First-principles data

[HSE06-D3(BJ)//r2SCAN+rVV10] amorphous SiO2 with 4.1 OH per nm², reaction O-H* + O-Fe(C5H5)* → (O)2Fe* + CpH (later ligand exchange; following O-H* + FeCp2 → O-Fe(C5H5)* + CpH; the grafted Fe is bonded to one O and one OH of the surface), 1.45 nm² cell (remark: not checked against measurements; may be largely strain; one patch of a glass that a learned potential made; the path was followed in a higher electronic state): energy of desorption of the gaseous product = 1.26 eV
[HSE06-D3(BJ)//r2SCAN+rVV10] otherwise clean c(4×4)α-reconstructed GaAs(001), reaction AsH3(g) + Cl* → AsH2* + HCl(g) (exchange with a surface group; the molecule's H atom bonds to the surface group's Cl atom, and the rest of the molecule stays on the surface) at a surface Ga atom, neighbouring As with an attached H, centre dimer of its block, surface cell of 1.28 nm² (remark: not checked against measurements; includes a rearrangement after desorption): energy of desorption of the gaseous product = -0.15 eV